Calculations on C incorporated on the N sublattice (CN) in Sr2RhAuN [No. 123] (1-in-6 replacement) with HSE06 hybrid DFT yield an electronic density of states near the Fermi level (within about 0.4 eV) of 0.332 states/eV per atom.
Calculations on Zr3TiN4 [C2/m] with AM05 yield an electronic density of states near the Fermi level (within about 0.4 eV) of 0.375 states/eV per atom.
Calculations on Re substituting for Nb in AlB2-type NbB2 [P6/mmm] (1 in 8) with r2SCAN meta-GGA yield an electronic density of states near the Fermi level (within about 0.4 eV) of 0.335 states/eV per atom.
Calculations on Pb incorporated on the Nb sublattice (PbNb) (5-fold site) in BaNb4O6 [No. 123] (doped with 6.25% lead) with HSE06 hybrid DFT yield an electronic density of states near the Fermi level (within about 0.4 eV) of 0.145 states/eV per atom.
Calculations on ordered TaMoSe2.5Te1.5 [No. 156] with GGA-PBEsol yield an electronic density of states near the Fermi level (within about 0.4 eV) of 0.429 states/eV per atom and a highest spin magnetic moment among all atomic sites of 0.000 Bohr magnetons.
With HSE06 hybrid DFT, we obtain for Sc4CS3 [I4/mmm] an electronic density of states near the Fermi level (within about 0.4 eV) of 0.282 states/eV per atom, a G_H of 83.26 GPa, a modulus of elasticity (Hill average) of 200.6 GPa, a C11 of 279.7 GPa, a C12 of 39.16 GPa and a C13 of 40.35 GPa.
With HSE06 hybrid DFT, we obtain for Se incorporated on the Te sublattice (SeTe) in Y2BiTe [No. 166] (1-in-7 replacement) an electronic density of states near the Fermi level (within about 0.4 eV) of 0.360 states/eV per atom.
Calculations on Ir5Rh [No. 38] with GGA-PBEsol yield an electronic density of states near the Fermi level (within about 0.4 eV) of 1.231 states/eV per atom.
Calculations on Cd substituting for Mg (site 2 of 3) in Ba2Mg4GaSn3 [C222] (1 in 12) with r2SCAN meta-GGA yield an electronic density of states near the Fermi level (within about 0.4 eV) of 0.332 states/eV per atom.
Calculations on MgLa2Rh3Ge4 [P-4m2] with HISS yield an electronic density of states near the Fermi level (within about 0.4 eV) of 0.447 states/eV per atom.
With r²SCAN+SOC, we obtain for La6AuIn2 [No. 189] an electronic density of states near the Fermi level (within about 0.4 eV) of 1.245 states/eV per atom.
Calculations on a neutral Mo vacancy (site 6 of 7) in W2Mo13 [P-1] (30-atom cell) with r²SCAN+SOC yield an electronic density of states near the Fermi level (within about 0.4 eV) of 0.596 states/eV per atom.
With r²SCAN+D3(BJ)-ATM, we obtain for Ba2Ru7O18 [No. 2] (remark: doubtful) an electronic density of states near the Fermi level (within about 0.4 eV) of 0.339 states/eV per atom, a spin polarization around the Fermi energy of -14.57 % and a highest spin magnetic moment among all atomic sites of 1.280 Bohr magnetons.
With r²SCAN+D3(BJ)+SOC, we obtain for L12 VIr3 an electronic density of states near the Fermi level (within about 0.4 eV) of 0.596 states/eV per atom.
With HSE06 hybrid DFT, we obtain for Si substituting for Ge in Y5Ge3C [P63/mcm] (1 in 12) an electronic density of states near the Fermi level (within about 0.4 eV) of 0.415 states/eV per atom.
With GGA-PBEsol, we obtain for Cs2NbCl4I2 [No. 139] an electronic density of states near the Fermi level (within about 0.4 eV) of 0.787 states/eV per atom.
With WC, we obtain for La2AgSi3 [No. 69] an electronic density of states near the Fermi level (within about 0.4 eV) of 0.427 states/eV per atom.
Calculations on NbIr3 [No. 194] with DFT-LDA yield an electronic density of states near the Fermi level (within about 0.4 eV) of 0.429 states/eV per atom.
With r2SCAN meta-GGA, we obtain for neutral In on the Ti site (InTi) (next to 4 In and 4 Ti) in Ti3In [No. 225] (32-atom host supercell) an electronic density of states near the Fermi level (within about 0.4 eV) of 0.833 states/eV per atom, a spin polarization around the Fermi energy of -17.02 % and a highest spin magnetic moment among all atomic sites of 1.589 Bohr magnetons.
With rev-vdW-DF2, we obtain for a neutral Mo vacancy (site 1 of 2) in NbMo3Se8 [P-6m2] (36-atom cell) an electronic density of states near the Fermi level (within about 0.4 eV) of 0.491 states/eV per atom.
Calculations on a neutral Ce-on-Ni antisite in CeNi2Si2 [I4/mmm] (25-atom cell) with r2SCAN meta-GGA yield an electronic density of states near the Fermi level (within about 0.4 eV) of 1.224 states/eV per atom.
With GGA-PBEsol, we obtain for TiNi2 [No. 69] an electronic density of states near the Fermi level (within about 0.4 eV) of 0.922 states/eV per atom.
With HSE06 hybrid DFT, we obtain for Lu substituting for Sc in ScCuGa2 [P4/mmm] (1 in 8) an electronic density of states near the Fermi level (within about 0.4 eV) of 0.414 states/eV per atom.
With r2SCAN meta-GGA, we obtain for Pb incorporated on the Bi sublattice (PbBi) (8-fold site) in MgLa3Bi5 [No. 193] (1-in-20 replacement) an electronic density of states near the Fermi level (within about 0.4 eV) of 0.548 states/eV per atom.
Calculations on As incorporated on the Te sublattice (AsTe) (site 1 of 2) in ordered Y2Si0.5Ge0.5Te [No. 10] (1-in-8 replacement) with HSE06 hybrid DFT yield an electronic density of states near the Fermi level (within about 0.4 eV) of 0.229 states/eV per atom.
With r2SCAN meta-GGA, we obtain for Ti3Bi [C2/c] an electronic density of states near the Fermi level (within about 0.4 eV) of 0.990 states/eV per atom.
Calculations on Sc2PdCu [No. 225] with HSE06 hybrid DFT yield an electronic density of states near the Fermi level (within about 0.4 eV) of 0.543 states/eV per atom.
With r2SCAN meta-GGA, we obtain for Sr2AgGa3Al4 [No. 115] (remark: doubtful) an electronic density of states near the Fermi level (within about 0.4 eV) of 0.239 states/eV per atom.
Calculations on Hf2Ta3VC6 [P3m1] with DFT-LDA yield an electronic density of states near the Fermi level (within about 0.4 eV) of 0.311 states/eV per atom.
Calculations on Ni incorporated on the Co sublattice (NiCo) (site 2 of 2) in Co6HfZr2Si6 [No. 139] (doped with 8.33% nickel) with r²SCAN+rVV10 yield an electronic density of states near the Fermi level (within about 0.4 eV) of 0.471 states/eV per atom, a spin polarization around the Fermi energy of 1.39 %, a net magnetic moment of the simulation cell (spin only) of 0.825 Bohr magnetons and a highest spin magnetic moment among all atomic sites of 0.457 Bohr magnetons.
With r2SCAN meta-GGA, we obtain for Si incorporated on the Ge sublattice (SiGe) in K4Au7Ge2 [No. 166] (1-in-4 replacement) an electronic density of states near the Fermi level (within about 0.4 eV) of 0.231 states/eV per atom.
Calculations on LaB2C2 [No. 127] with SCAN yield an electronic density of states near the Fermi level (within about 0.4 eV) of 0.183 states/eV per atom.